Compound	Space group	Functional	E$_f$ [eV per atom]
TaW$_2$MoN$_6$	#63	GGA-PBEsol	-0.6
Ca$_6$Sb(BO$_3$)$_2$As	#164	r²SCAN	-2.6
PbGa$_3$Te$_3$I$_2$	#156	r2SCAN+rVV10	-0.5
CaPbBi2Te5	P3m1	r²SCAN	-0.5
W$_3$Mo$_3$Ge$_2$Si$_{10}$	#99	r²SCAN	-0.3
Co2Ni3Pt9	P2/m	r²SCAN	-0.1
BaLu$_2$Hf$_4$S$_{12}$	#147	r2SCAN+rVV10	-2.0
RhAgHgSn	#216	r2SCAN+rVV10	0.0
Li$_2$SiN$_2$	#122	r²SCAN	-1.1
WAs$_2$O$_7$	#14	r2SCAN+U	-1.6
Bi$_{23}$RuO$_{37}$	#1	r²SCAN	-1.3
Th$_2$HfC$_2$Se$_2$	#139	r²SCAN	-1.2
Ca$_7$Ta$_8$O$_{27}$	#160	HSE	-3.1
HgXe$_{35}$	#187	rev-vdW-DF2	-0.1
Ba$_3$Ta$_3$O$_{10}$	#12	r²SCAN	-3.2
CsSc$_{16}$Hf$_6$Te$_{36}$	#10	r2SCAN+rVV10	-1.3